Computed values

| compound | system | method | Ge–Cl distance (bond broken in the reaction) [Å] | Ge–Cl Mayer BO (bond cleaved in the reaction) | Al–C distance (bond broken in the reaction) [Å] | Al–C Mayer BO (bond cleaved in the reaction) | d(Ge–C) for the bond formed by the reaction [Å] | Ge-C Mayer bond order (bond formed by the reaction) |
|---|---|---|---|---|---|---|---|---|
| reactant adduct in the vapor-phase ligand-exchange step GeCl2(CH3)2 + Al(CH3)3 → GeCl(CH3)3 + Al(CH3)2Cl | singlet state | ωB97X-D3(BJ) | 2.20 | 0.84 | 1.97 | 1.02 | 3.75 | 0.00 |